Calculated properties

crystal; space group; system; method; remark; result
Al8ZnNi10Hf; I4/m, #87; -; r2SCAN meta-GGA; -; net magnetic moment μ 0.00 μB per atom
Ag2Mg7SnTe10; P2; (011) surface; r2SCAN+rVV10; -; surface energy 0.47 J/m^2
Ca8Ga12O27; R3m, #160; -; the Bethe-Salpeter equation (on r2SCAN's bands); -; "BSE binding energy of the lowest singlet exciton 1.505 eV; first bright exciton energy above S1 1495 meV; E(first non-dark singlet) − E(S1) 0.000 meV; total oscillator strength of the first bright excitonic transition 0.64 per nm³; lowest bright exciton oscillator strength for optimally polarised light 1.0 per nm³; exciton singlet–triplet splitting 1021.8 meV"
CaMgS2; R-3m; -; a fit to the RPA's screening (on r2SCAN's bands); -; inverse screening length 1.29 Å⁻¹
ZnPTeO5F; P2_1, #4; -; r2SCAN+D4; -; formation energy per atom -1.88 eV per atom
As23Te2S24Br23; P1, #1; (10-1) face; r2SCAN+rVV10; may be polar; surface energy 0.26 J/m^2
Ni2CoW; I4/mmm, #139; -; r2SCAN meta-GGA; -; bulk modulus B0 259 GPa
Ti9O2N8; C2/m; -; r2SCAN meta-GGA; -; "mass density 5.12 g/cm3; formation energy ΔEcp relative to the most competing phases 21 meV atom⁻¹; cohesive energy 6.67 eV per atom; total DOS at the Fermi energy 0.37 per eV per atom"